Calculated properties

## bare ruthenium(0001), reaction Hf(NMe2)4 → C8H23HfN4* + H* (by C-H scission; Hf(NMe2)4 = tetrakis(dimethylamido)hafnium) at a full inhibitor layer of pyridine (bound by pyridine → pyridine*; 2.5 per nm²), less one molecule per cell,, 1.57 nm² of surface per supercell
r²SCAN+rVV10 results
remark: other bonds change too; the inhibitors move aside, over an unknown barrier
interatomic distance between the reacting carbon and hydrogen atoms at the transition state: 1.51 angstrom
interatomic distance between the reacting hydrogen and ruthenium atoms at the transition state: 1.66 angstrom
interatomic distance between the reacting carbon and ruthenium atoms at the transition state: 2.24 angstrom

## bare Mo(110), reaction Mo(NMe2)4 → C8H23MoN4* + H* (by C-H scission; Mo(NMe2)4 = tetrakis(dimethylamido)molybdenum) at a full inhibitor layer of aniline (bound by aniline → C6H6N* + ½ H2; 2.6 per nm²), less one molecule per cell,, 1.54 nm² cell
r²SCAN+rVV10 results
interatomic distance between the reacting carbon and hydrogen atoms at the transition state: 1.52 angstrom
interatomic distance between the reacting hydrogen and molybdenum atoms at the transition state: 1.85 angstrom
interatomic distance between the reacting carbon and molybdenum atoms at the transition state: 2.45 angstrom

## clean TiN(100) surface, reaction Mo(PhEt)2 → C16H19Mo* + H* (by C-H scission, on the surface's metal atoms; Mo(PhEt)2 = bis(ethylbenzene)molybdenum) at a full inhibitor layer of bis(dimethylamino)dimethylsilane (bound by SiMe2(NMe2)2 → SiC4H12N* + C2H6N*; 1.1 per nm²), 1.78 nm² of surface per supercell
r²SCAN+rVV10 results
interatomic distance between the reacting carbon and hydrogen atoms at the transition state: 1.68 angstrom
interatomic distance between the reacting hydrogen and titanium atoms at the transition state: 2.88 angstrom
interatomic distance between the reacting carbon and titanium atoms at the transition state: 2.34 angstrom

## bare W(110), reaction Hf(NMe2)4 → C8H23HfN4* + H* (by C-H scission; Hf(NMe2)4 = tetrakis(dimethylamido)hafnium) at a full inhibitor layer of acetylacetone (enol) (bound by Hacac → C5H7O2* + ½ H2; 2.7 per nm²), 1.48 nm² cell
r²SCAN+rVV10 results
remark: an unconfirmed saddle
interatomic distance between the reacting carbon and hydrogen atoms at the transition state: 1.71 angstrom
interatomic distance between the reacting hydrogen and tungsten atoms at the transition state: 1.92 angstrom
interatomic distance between the reacting carbon and tungsten atoms at the transition state: 2.99 angstrom

## bare Cu(111), reaction Ru(EtCp)2 → C14H17Ru* + H* (by C-H scission; Ru(EtCp)2 = bis(ethylcyclopentadienyl)ruthenium) at a full inhibitor layer of CF3COOH (bound by CF3COOH → C2O2F3* + ½ H2; 6.1 per nm²), less one molecule per cell,, 1.48 nm² cell
r²SCAN+rVV10 results
interatomic distance between the reacting carbon and hydrogen atoms at the transition state: 2.01 angstrom
interatomic distance between the reacting hydrogen and copper atoms at the transition state: 1.63 angstrom
interatomic distance between the reacting carbon and copper atoms at the transition state: 2.27 angstrom

## bare cobalt(0001), reaction Ru(EtCp)2 → C14H17Ru* + H* (by C-H scission; Ru(EtCp)2 = bis(ethylcyclopentadienyl)ruthenium) at a full inhibitor layer of acetylacetone (enol) (bound by Hacac → C5H7O2* + ½ H2; 2.7 per nm²), less one molecule per cell,, 1.47 nm² of surface per supercell
r²SCAN+rVV10 results
remark: an unconfirmed saddle; the inhibitors move aside, over an unknown barrier
interatomic distance between the reacting carbon and hydrogen atoms at the transition state: 1.52 angstrom
interatomic distance between the reacting hydrogen and cobalt atoms at the transition state: 1.54 angstrom
interatomic distance between the reacting carbon and cobalt atoms at the transition state: 1.95 angstrom

## bare platinum(111), reaction Ru(tmm)(CO)3 → C7H5O3Ru* + H* (by C-H scission; Ru(tmm)(CO)3 = tricarbonyl(trimethylenemethane)ruthenium) at a full inhibitor layer of ethanol (bound by EtOH → C2H5O* + ½ H2; 4.2 per nm²), less one molecule per cell,, 1.67 nm² of surface per supercell
r²SCAN+rVV10 results
interatomic distance between the reacting carbon and hydrogen atoms at the transition state: 1.53 angstrom
interatomic distance between the reacting hydrogen and platinum atoms at the transition state: 1.64 angstrom
interatomic distance between the reacting carbon and platinum atoms at the transition state: 2.21 angstrom